{"formula": "C11H10O3", "sg": "P21", "xc": "DFT-HSE06", "calculated VBM–CBM gap [eV]": 2.6}
{"formula": "Br8 H2 K1 Pu1", "sg": "P-1", "xc": "DFT-HSE06", "calculated VBM–CBM gap [eV]": 1.6}